First-principles data

When La6Au2S (space group P21/c) is calculated with DFT (r2SCAN), the Drude plasma frequency is 1.37 eV, the RMS Fermi velocity is 1.57 ×10⁵ m/s, the interconnect figure of merit ρλ is 45.4 ×10⁻¹⁶ Ω m², the minimum plasma energy ħω_p is 1.26 eV, the maximum plasma frequency is 1.46 eV and the figure of merit ρλ along the optimal transport axis is 40.1 ×10⁻¹⁶ Ω m². We ran DFT (r2SCAN) on BaAu6Si2 (space group P4/mmm) and found that its Drude plasma frequency is 4.77 eV, its RMS Fermi velocity is 9.03 ×10⁵ m/s, its interconnect figure of merit ρλ is 20.6 ×10⁻¹⁶ Ω m², its minimum plasma energy ħω_p is 4.26 eV, its maximum plasma frequency is 5.65 eV and its figure of merit ρλ along the optimal transport axis is 14.6 ×10⁻¹⁶ Ω m². When GdCrB4 (space group Pbam) is calculated with DFT (r2SCAN), the Drude plasma frequency is 0.88 eV, the RMS Fermi velocity is 2.40 ×10⁵ m/s, the interconnect figure of merit ρλ is 161 ×10⁻¹⁶ Ω m², the minimum plasma energy ħω_p is 0.77 eV, the maximum plasma frequency is 0.98 eV and the figure of merit ρλ along the optimal transport axis is 132 ×10⁻¹⁶ Ω m². We ran DFT (r2SCAN) on Sc3Au4Zn2Ga2 (space group P-3m1) and found that its Drude plasma frequency is 3.60 eV, its RMS Fermi velocity is 4.61 ×10⁵ m/s, its interconnect figure of merit ρλ is 18.7 ×10⁻¹⁶ Ω m², its minimum plasma energy ħω_p is 3.56 eV, its maximum plasma frequency is 3.69 eV and its figure of merit ρλ along the optimal transport axis is 17.0 ×10⁻¹⁶ Ω m². When Ba2ScPt7As3 (space group I-4m2) is calculated with DFT (r2SCAN), the Drude plasma frequency is 2.38 eV, the RMS Fermi velocity is 3.40 ×10⁵ m/s, the interconnect figure of merit ρλ is 32.0 ×10⁻¹⁶ Ω m², the minimum plasma energy ħω_p is 1.59 eV, the maximum plasma frequency is 2.69 eV and the figure of merit ρλ along the optimal transport axis is 24.5 ×10⁻¹⁶ Ω m². We ran r2SCAN+rVV10 on pyrite-type manganese ditelluride and found that its Drude plasma frequency is 0.58 eV, its RMS Fermi velocity is 2.63 ×10⁵ m/s and its interconnect figure of merit ρλ is 427 ×10⁻¹⁶ Ω m². We ran DFT (r2SCAN) on Ca2Rh (space group Fm-3m) and found that its Drude plasma frequency is 3.83 eV, its RMS Fermi velocity is 4.24 ×10⁵ m/s and its interconnect figure of merit ρλ is 14.9 ×10⁻¹⁶ Ω m². When NbW6Mo (space group P4/mmm) is calculated with DFT (r2SCAN), the Drude plasma frequency is 6.30 eV, the RMS Fermi velocity is 8.34 ×10⁵ m/s, the interconnect figure of merit ρλ is 11.6 ×10⁻¹⁶ Ω m², the minimum plasma energy ħω_p is 6.26 eV, the maximum plasma frequency is 6.33 eV and the figure of merit ρλ along the optimal transport axis is 11.5 ×10⁻¹⁶ Ω m². We ran DFT (r2SCAN) on SrRhPtGe2 (space group I-4m2) and found that its Drude plasma frequency is 3.91 eV, its RMS Fermi velocity is 4.00 ×10⁵ m/s, its interconnect figure of merit ρλ is 15.0 ×10⁻¹⁶ Ω m², its minimum plasma energy ħω_p is 3.79 eV, its maximum plasma frequency is 4.15 eV and its figure of merit ρλ along the optimal transport axis is 14.2 ×10⁻¹⁶ Ω m². We ran DFT (r2SCAN) on CuSeS (space group P2/m) and found that its Drude plasma frequency is 4.67 eV, its RMS Fermi velocity is 5.82 ×10⁵ m/s, its interconnect figure of merit ρλ is 13.4 ×10⁻¹⁶ Ω m², its minimum plasma energy ħω_p is 4.04 eV, its maximum plasma frequency is 5.26 eV and its figure of merit ρλ along the optimal transport axis is 10.8 ×10⁻¹⁶ Ω m². We ran r2SCAN+rVV10 on In3Te (space group R-3m) and found that its Drude plasma frequency is 6.08 eV, its RMS Fermi velocity is 10.5 ×10⁵ m/s, its interconnect figure of merit ρλ is 14.4 ×10⁻¹⁶ Ω m², its minimum plasma energy ħω_p is 5.99 eV, its maximum plasma frequency is 6.26 eV and its figure of merit ρλ along the optimal transport axis is 13.1 ×10⁻¹⁶ Ω m². When Sb3O7 (space group Imma) is calculated with DFT (r2SCAN), the Drude plasma frequency is 1.85 eV, the RMS Fermi velocity is 5.69 ×10⁵ m/s, the interconnect figure of merit ρλ is 84.9 ×10⁻¹⁶ Ω m², the minimum plasma energy ħω_p is 0.12 eV, the maximum plasma frequency is 3.13 eV and the figure of merit ρλ along the optimal transport axis is 30.2 ×10⁻¹⁶ Ω m². When Co3Ir (space group I4/mmm) is calculated with DFT (r2SCAN), the Drude plasma frequency is 6.33 eV, the RMS Fermi velocity is 5.10 ×10⁵ m/s, the interconnect figure of merit ρλ is 7.17 ×10⁻¹⁶ Ω m², the minimum plasma energy ħω_p is 6.03 eV, the maximum plasma frequency is 6.48 eV and the figure of merit ρλ along the optimal transport axis is 6.85 ×10⁻¹⁶ Ω m². We ran DFT (r2SCAN) on VCoPt2 (space group P4/mmm) and found that its Drude plasma frequency is 4.46 eV, its RMS Fermi velocity is 3.90 ×10⁵ m/s, its interconnect figure of merit ρλ is 10.6 ×10⁻¹⁶ Ω m², its minimum plasma energy ħω_p is 4.14 eV, its maximum plasma frequency is 4.61 eV and its figure of merit ρλ along the optimal transport axis is 10.3 ×10⁻¹⁶ Ω m². We ran DFT (r2SCAN) on Er2Mo2C3 (space group C2/m) and found that its Drude plasma frequency is 2.65 eV, its RMS Fermi velocity is 3.24 ×10⁵ m/s, its interconnect figure of merit ρλ is 25.7 ×10⁻¹⁶ Ω m², its minimum plasma energy ħω_p is 2.06 eV, its maximum plasma frequency is 3.21 eV and its figure of merit ρλ along the optimal transport axis is 17.3 ×10⁻¹⁶ Ω m². When BaSr2Pt (space group Cmcm) is calculated with r2SCAN+rVV10, the Drude plasma frequency is 1.93 eV, the RMS Fermi velocity is 3.25 ×10⁵ m/s, the interconnect figure of merit ρλ is 46.4 ×10⁻¹⁶ Ω m², the minimum plasma energy ħω_p is 1.83 eV, the maximum plasma frequency is 2.03 eV and the figure of merit ρλ along the optimal transport axis is 41.9 ×10⁻¹⁶ Ω m². When BiSn4Te5 (space group I4/m) is calculated with r2SCAN+rVV10, the Drude plasma frequency is 3.92 eV, the RMS Fermi velocity is 6.25 ×10⁵ m/s, the interconnect figure of merit ρλ is 22.2 ×10⁻¹⁶ Ω m², the minimum plasma energy ħω_p is 3.84 eV, the maximum plasma frequency is 3.97 eV and the figure of merit ρλ along the optimal transport axis is 20.5 ×10⁻¹⁶ Ω m². We ran DFT (r2SCAN) on La2RhGa5 (space group Cmcm) and found that its Drude plasma frequency is 2.76 eV, its RMS Fermi velocity is 4.37 ×10⁵ m/s, its interconnect figure of merit ρλ is 30.1 ×10⁻¹⁶ Ω m², its minimum plasma energy ħω_p is 2.11 eV, its maximum plasma frequency is 3.46 eV and its figure of merit ρλ along the optimal transport axis is 19.5 ×10⁻¹⁶ Ω m². When Tm2Mo2C3 (space group C2/m) is calculated with DFT (r2SCAN), the Drude plasma frequency is 2.71 eV, the RMS Fermi velocity is 3.43 ×10⁵ m/s, the interconnect figure of merit ρλ is 25.9 ×10⁻¹⁶ Ω m², the minimum plasma energy ħω_p is 2.06 eV, the maximum plasma frequency is 3.33 eV and the figure of merit ρλ along the optimal transport axis is 17.0 ×10⁻¹⁶ Ω m². We ran DFT (r2SCAN) on Mn4CoRu3 (space group P4/mmm) and found that its Drude plasma frequency is 4.23 eV, its RMS Fermi velocity is 3.73 ×10⁵ m/s, its interconnect figure of merit ρλ is 11.6 ×10⁻¹⁶ Ω m², its minimum plasma energy ħω_p is 3.73 eV, its maximum plasma frequency is 4.46 eV and its figure of merit ρλ along the optimal transport axis is 10.5 ×10⁻¹⁶ Ω m². We ran DFT (r2SCAN) on ScZr2Al (space group P4/mmm) and found that its Drude plasma frequency is 3.47 eV, its RMS Fermi velocity is 3.08 ×10⁵ m/s, its interconnect figure of merit ρλ is 14.2 ×10⁻¹⁶ Ω m², its minimum plasma energy ħω_p is 3.40 eV, its maximum plasma frequency is 3.60 eV and its figure of merit ρλ along the optimal transport axis is 14.1 ×10⁻¹⁶ Ω m². We ran DFT (r2SCAN) on Sc4Ni3Zn (space group P4/mmm) and found that its Drude plasma frequency is 5.31 eV, its RMS Fermi velocity is 5.05 ×10⁵ m/s, its interconnect figure of merit ρλ is 8.99 ×10⁻¹⁶ Ω m², its minimum plasma energy ħω_p is 5.19 eV, its maximum plasma frequency is 5.37 eV and its figure of merit ρλ along the optimal transport axis is 8.81 ×10⁻¹⁶ Ω m². When Ag3Au4Ge (space group I4/mmm) is calculated with DFT (r2SCAN), the Drude plasma frequency is 6.14 eV, the RMS Fermi velocity is 9.46 ×10⁵ m/s, the interconnect figure of merit ρλ is 13.0 ×10⁻¹⁶ Ω m², the minimum plasma energy ħω_p is 5.34 eV, the maximum plasma frequency is 6.50 eV and the figure of merit ρλ along the optimal transport axis is 11.7 ×10⁻¹⁶ Ω m². When TiTa5 (space group P21/m) is calculated with DFT (r2SCAN), the Drude plasma frequency is 5.03 eV, the RMS Fermi velocity is 3.49 ×10⁵ m/s, the interconnect figure of merit ρλ is 7.50 ×10⁻¹⁶ Ω m², the minimum plasma energy ħω_p is 4.87 eV, the maximum plasma frequency is 5.28 eV and the figure of merit ρλ along the optimal transport axis is 7.00 ×10⁻¹⁶ Ω m².